Simulation summary

[r²SCAN+rVV10] C6H7Br2N in P21/c: electron effective mass at 5° from the a axis = 3.3 m_0, effective electron mass at 5° to the ab-plane normal = 20 m_0
[r2SCAN] tetragonal Bi1 O8 P2 Y1 in I-4m2: electron effective mass in the ab plane = 0.84 m_0, m_e* along c = 6.7 m_0
[r²SCAN+rVV10] orthorhombic Cs2 Pd1 Pt2 S4 in Fmmm: m_e* along c = 0.93 m_0, electron m* (∥ b) = 1.9 m_0, electron effective mass m_e* along the a direction = 2.7 m_0
[r2SCAN] monoclinic Ag1 Ba2 O6 U1 in C2/m: m_e* along c = 3.9 m_0, electron m* (∥ b) = 30 m_0
[r2SCAN] rhombohedral Ag1 Al1 Se2 in R-3m: electron effective mass in the ab plane = 0.31 m_0, m_e* along c = 0.097 m_0
[r2SCAN] tetragonal Cu3 P1 Se4 in I-42m: electron effective mass in the ab plane = 0.34 m_0, m_e* along c = 0.43 m_0
[r²SCAN+rVV10] orthorhombic Cl1 O3 Pb1 V1 in Pnma: electron m* (∥ b) = 2.0 m_0, m_e* along c = 3.8 m_0
[r2SCAN] monoclinic F5 Li1 Pd1 in C2/c: m_e* along c = 0.66 m_0, effective electron mass along a* = 11 m_0, electron m* (∥ b) = 45 m_0
[r²SCAN+rVV10] rhombohedral B2 Br8 Na1 Rb1 in R-3: electron effective mass in the ab plane = 1.3 m_0, m_e* along c = 8.5 m_0
[r2SCAN] triclinic Ca1 K2 O7 V2 in P-1: electron effective mass along a direction 24° from [110] = 12 m_0, electron effective mass along a direction 12° from [1−10] = 14 m_0
[r2SCAN] ScSbO4 in P21/c: electron effective mass along a direction 12° from [101] = 0.44 m_0, electron effective mass along a direction 13° from [10−1] = 0.49 m_0, electron m* (∥ b) = 0.61 m_0
[r2SCAN] monoclinic Ir1 O6 Sr2 Ta1 in C2/m: effective electron mass along a* = 0.32 m_0, m_e* along c = 0.82 m_0, electron m* (∥ b) = 0.84 m_0
[r2SCAN] monoclinic Au2 Ba2 H6 Hg1 in C2/m: electron effective mass in a direction tilted 2 degrees from the c axis = 0.25 m_0, electron m* (∥ b) = 0.53 m_0, electron eff. mass (2° off the (100) normal) = 2.8 m_0
[r2SCAN] monoclinic Dy1 Ho2 O6 Rb3 in C2/m: electron effective mass m_e* along the a direction = 0.55 m_0, electron m* (∥ b) = 0.55 m_0, effective mass of electrons along the ab-plane normal = 0.64 m_0
[r²SCAN+rVV10] Ag2HgI4 in I-4: electron effective mass in the ab plane = 0.27 m_0, m_e* along c = 0.29 m_0
[r²SCAN+U] triclinic Co1 Cs1 O8 Se2 in P-1: electron eff. mass (18° off the (100) normal) = 2.9 m_0, electron effective mass at 18° from the b axis = 7.7 m_0